Calculated properties

crystal, system, theory, remark, Gibbs free energy change from the separated reactants to the product complex at 25 °C [kJ/mol]
"aqueous cleavage of the Ge-Ge bond of Ge(OH)2-Ge on an edge of a ten-atom cage cut from germanium and capped with H, as on a (100) face (a cluster model of germanium) by HF2⁻", "plus 3 explicit H2O, etchant conc. 1 M, proceeding associatively", LC-ωPBE-D3(BJ)/SMD//B3LYP-D4, this method missed its lab check, 29.8
"Ge–Ge bond-breaking reaction of N(CH₃)₄⁺/OH⁻ with GeH(OH)₂-GeH₃, a cluster model for germanium, in water", "3 more waters included explicitly, 1 mol dm⁻³ etchant with its components already associated, proceeds associatively", ωB97M-V/C-PCM//B3LYP-D4, this method missed its lab check, -3.9
the aqueous cleavage of the Si-O bond of Si(OSiH3)3-OSiH3 (a cluster model of SiO2) by two HF, "3 further explicit waters, etchant at 1 mol/L, its parts already together, associative path", LC-ωPBE-D3(BJ)/SMD//B3LYP-D4, this method missed its lab check, 34.7
Ge-Ge bond-breaking attack of OH⁻(aq) on the Ge(GeH₃)(OH)₂-GeH₃ cluster model of germanium, "no explicit water beyond the model, etchant concentration 1 mol·L⁻¹, associative mechanism", ωB97M-V/C-PCM//B3LYP-D4, "this method missed its lab check; with so few waters the separated reactants lie too high, so the etchant seems too reactive", -39.7
aqueous Si–N bond cleavage in Si(NH₂)(OH)₂-N(SiH₃)₂ (Si3N4 cluster model) by H2O with the assistance of NH₃, "plus 3 explicit H2O, etchant conc. 1 M, proceeding associatively", r2SCAN-D4/SMD//B3LYP-D4, this method missed its lab check, -35.3